## decomposition of surface-bound SiH3N(CH3)2 to surface-bound N(CH3)2 and SiH3 on silicon-terminated CoSi2(111)
RPBE//rev-vdW-DF2 results
remark: not checked against measurements
ΔE_r (each adsorbed species calculated separately): -0.52 eV

## amorphous InGaZnO4, O atom (bonded to 1 In and 2 Zn at 1.89 to 2.03 Å), defect-free, quenched sample 4
HSE06 on r2SCAN geometries results
remark: such values missed their lab check; a learned potential made the glass
¹⁷O quadrupole coupling constant (C_Q): 5.67 MHz

## the gas-phase dissociative ionization e⁻ + SiF(OSiH3) → Si(OSiH3)⁺ + F + 2 e⁻
B2GP-PLYP-D3(BJ)//ωB97X-D3(BJ) results
remark: not checked against measurements
thermochemical threshold E_th(0 K): 12.67 eV

## P–Cs pair (neutral atoms, isolated), lowest electronic state obtained, classical binary collision, repulsive part of the potential only, energy in the centre-of-mass frame
scalar-relativistic r2SCAN results
remark: not checked against measurements
cross section for momentum transfer at an energy of 100 eV: 4.73 Å²
cross section for momentum transfer at an energy of 300 eV: 2.75 Å²
cross section for momentum transfer at an energy of 1000 eV: 1.34 Å²
cross section for momentum transfer at an energy of 3000 eV: 0.634 Å²

## alpha-Al2O3 (R-3c), Ga on Al's site, charge -2, Ga relaxed off the site, no free-carrier scattering, averaged over directions
PBEsol (partly with r2SCAN force constants) + T-matrix and Boltzmann transport results
remark: the same calculation in r2SCAN missed its lab check on dopants that give free carriers; the defect's scattering is probably a little low; may not be converged in the phonon mesh
defect density required to reduce the lattice thermal conductivity by 10% at room temperature: 1.8e+19 cm^-3
defect density required to reduce the lattice thermal conductivity by 50% at room temperature: 2.9e+20 cm^-3

## EtOH adsorbed on bare GaN(10-10), coverage 1.01 × 10¹⁴ cm⁻², molecular state
r2SCAN+rVV10 results
remark: at best metastable, as a reacted form is lower in r2SCAN+rVV10
shortest O_ads–Ga_surf bond distance: 1.98 Å
smallest H-acceptor separation among adsorbate-donated O-H···N hydrogen bonds: 1.45 Å
largest Δr(O–H) upon adsorption: 0.154 Å
largest Δr(C–O) upon adsorption: 0.017 Å

## a-SiO2 surface, OH coverage 4.1 nm⁻², reaction O-H* + SiH4 → O-SiH3* + H2 (first ligand exchange), periodic surface cell, 1.45 nm²
transition-state theory on RPBE//r2SCAN+rVV10 results
remark: r2SCAN+rVV10 missed its lab check on barriers; one patch of a glass that a learned potential made
log₁₀ of the rate of crossing the barrier from the gas, per free site, in s⁻¹, at p = 1 Torr and T = 100 °C: -19.3
log₁₀ of the rate of crossing the barrier from the gas, per free site, in s⁻¹, at p = 1 Torr and T = 200 °C: -14.8
log₁₀ of the rate of crossing the barrier from the gas, per free site, in s⁻¹, at p = 1 Torr and T = 300 °C: -11.8
log₁₀ of the rate of crossing the barrier from the gas, per free site, in s⁻¹, at p = 1 Torr and T = 400 °C: -9.8

## zinc-blende Si0.5Ge0.5, Zn_i, ordered alloy, ground-state structure in each charge state
DFT (r2SCAN) results
remark: one charge would lose its carrier to a band; not checked against measurements
(2+/+) thermodynamic transition level above the valence band edge: -0.13 eV
dε(+2/+1)/dP, referenced to the VBM: -2 meV/GPa
pressure coefficient of the (+2/+1) transition level relative to the conduction band, as depth below the CBM: -16 meV/GPa

## Co (P63/mmc), cleavage through a sheet of In on Co sites in the (0001) plane, 4.78 In per nm² or 1 per 4 primitive cells of the plane, neutral cell, cut between atomic planes 1.98 Å apart
r2SCAN+rVV10 on rescaled PBEsol geometries results
remark: not checked against measurements
relaxed work of separation W_sep (both surfaces combined): 3.27 J/m2

## gaseous AuO, name: gold monoxide
r2SCAN-D4//ωB97X-D3(BJ) results
remark: not checked against measurements
VIE: 9.96 eV
AIE: 10.00 eV
vertical electron affinity: 2.25 eV
electron affinity (adiabatic): 2.30 eV
vertical detachment energy of the anion: 2.24 eV

## H2 adsorbate on a bare β-Ga2O3(010) slab, coverage 0.73 × 10¹⁴ cm⁻², molecular state
r2SCAN+rVV10 results
remark: the surface is metastable, as it has a lower form; at best metastable, as a reacted form is lower in r2SCAN+rVV10
total Bader charge summed over the adsorbate atoms, net of nuclear charge: 0.03 e
vacuum level shift ΔE_vac due to adsorption: -0.15 eV

## reaction Rh(C2H4)2Cp(g) + AlI3(g) + 1/2 H2(g) → RhAl(s) + CpH(g) + 2 C2H4(g) + 3/2 I2(g)
ωB97M(2) with measured sublimation enthalpies and rev-vdW-DF2's formation energy of the solid results
remark: the same calculation in ωB97M-V missed its lab check
heat of reaction at 298 K (ΔH): 1.49 eV

## InP (indium phosphide), Ru_In, under the most favourable growth conditions for the dopant, Δμ_Ru = -0.78 eV and Δμ_In = -0.05 eV relative to the elemental phases
r2SCAN+rVV10 with HSE06 band edges results
remark: the defect may not keep this charge in a larger cell; not checked against measurements
E_f(q = -2, E_F = E_VBM): 5.89 eV

## S adsorbed on a freestanding MoS2 monolayer, coverage of 0.72 nm⁻²
r2SCAN+rVV10 results
shortest bond from adsorbate S to surface S: 1.93 Å

## adsorbed Mo atom on Cl-covered Mo(321) (Cl coverage 7.2 nm⁻²), cell cross-section 1.11 nm^2
RPBE//rev-vdW-DF2 results
remark: the same calculation in rev-vdW-DF2 missed its lab check on clean surfaces
formation energy, Mo(s) reference: 0.60 eV
weakening of adsorption relative to the clean surface (positive if weaker): 0.10 eV

## splitting of the adsorbed acetylacetonate complex RhO(acac) into surface-bound Rh(acac) and O species on Rh(111), acac: acetylacetonate
harmonic transition-state theory on RPBE//rev-vdW-DF2 results
lg(k_fwd/s⁻¹) at 200 °C: 8.2
lg(k_fwd/s⁻¹) at 300 °C: 9.1
lg(k_fwd/s⁻¹) at 400 °C: 9.7
lg(k_rev/s⁻¹) at 300 °C, site-normalised, unit coverages: 10.2

## gaseous MoOFCl⁺, doublet, cation of: chlorofluorooxomolybdenum
ωB97X-D3(BJ) results
Mo–O distance: 1.615 Å
Mo–F distance: 1.793 Å
Mo–Cl distance: 2.160 Å
angle subtended at Mo by Cl and F: 116 deg
angle subtended at Mo by Cl and O: 110 deg
angle subtended at Mo by F and O: 112 deg

## breakdown of Ir(CH2CCH2)(CO)3 already adsorbed on iridium (211) into Ir(CO)3* and CH2CCH2*
harmonic transition-state theory on RPBE//rev-vdW-DF2 results
lg(k_fwd/s⁻¹) at 200 °C: 9.0
lg(k_fwd/s⁻¹) at 300 °C: 9.6
lg(k_fwd/s⁻¹) at 400 °C: 10.1
lg(k_rev/s⁻¹) at 300 °C, site-normalised, unit coverages: -3.2

## a Si vacancy near the interface of Si3N4 on Si(001), 1.1 Å into the Si from interface 2, at a site bonded to 2 N + 2 Si, Fermi level at the VBM of Si, against Si
hybrid DFT (HSE06) results
remark: one site in one model; includes a wider rearrangement of the stack; not checked against measurements
E_f (q = +2): 1.44 eV
E_f (q = 0): 2.88 eV
E_f (q = -1): 3.40 eV
E_f (q = -2): 4.27 eV

## the gas-phase dissociation WOCl2 → WOCl + Cl
CCSD(T)//ωB97X-D3(BJ) results
remark: not checked against measurements; some of this molecule's thresholds have a large triples correction; a ground state's spin is unsure
dissociation energy at 0 K: 4.58 eV

## CH3CHNCH3 adsorbed on Al/Ir-terminated IrAl(110)
RPBE//rev-vdW-DF2 results
remark: the same calculation in rev-vdW-DF2 missed its lab check
adsorption energy, with more negative values meaning stronger binding: -0.25 eV
E_form (ref. CH4(g), NH3(g), H2(g)): 3.55 eV

## stepwise complex formation [GeCl5(H2O)]⁻ + Cl⁻ ⇌ [GeCl6]²⁻ + H2O in water
PBE0-D3(BJ)/SMD//B3LYP-D4 with no outer waters results
remark: the same calculation in ωB97M-V/SMD missed its lab check; the method's mean absolute error on like measurements is 8.8 log units
log₁₀ K_bind (25 °C): 2.7

## Mo native oxide, modeled as a-MoO3 with 4.1 OH/nm², reaction O-H* + MoO2Cl2 → O-MoO2Cl* + HCl at a full inhibitor layer of aniline (bound by aniline + OH* → C6H6N* + H2O; 2.7 per nm²), less one molecule per cell,, A = 1.46 nm², P = 10 Pa
transition-state theory on rev-vdW-DF2//r2SCAN+rVV10 results
remark: not checked against measurements; from a constrained structure, not a true saddle; one patch of a glass that a learned potential made; with estimated vibrations
lg of the reactive collision probability at the surface at 400 °C: -4.0

## amorphous In-Ga-Zn oxide (In:Ga:Zn = 1:3:2), O atom (bonded to 1 In, 2 Ga and 1 Zn; to 2 Ga and 1 Zn without the defect; 3.25 Å from the defect) at an O vacancy holding two H (charge 0; as two H on metals; the missing O was bonded to 2 In, 1 Ga and 1 Zn; nearest metals In at 1.6 Å, Ga at 1.8 Å, Zn at 2.7 Å, In at 3.3 Å and Ga at 3.8 Å)
DFT (r2SCAN) results
remark: not checked against measurements; a learned potential made the glass; the structure isn't a minimum in HSE06; includes a lasting rearrangement of the glass; with the core hole its sign may differ
initial-state O 1s core-level binding energy shift relative to the O average in the defect-free film: 0.95 eV
initial-state chemical shift of the O 1s XPS binding energy from the same atom's defect-free value: 0.66 eV